compound  case  theory  Ta–O(carboxyl) Wiberg bond index  minimum tantalum–hydroxide Wiberg bond index  largest Ta–O(hydroxo) Wiberg bond index
water-solvated [Ta(C5H9NO2)(OH)5] complex  octahedral, singlet, ligand bound by 1 carboxyl O, protonated at amine N; ligand, in any protonation state: L-prolinate  ωB97M-V/SMD//B3LYP-D4 with no outer waters  0.35  0.73  0.88